Calculated properties

When PbZr0.25Sn0.75O3/SrZr0.25Sn0.75O3 on PbZr0.25Sn0.75O3(001) is calculated with a dielectric-dependent hybrid + spin-orbit coupling, the hole barrier from the first layer into the second is 1.14 eV, the calculated first layer's gap is 3.79 eV and the calculated second layer's gap is 5.23 eV.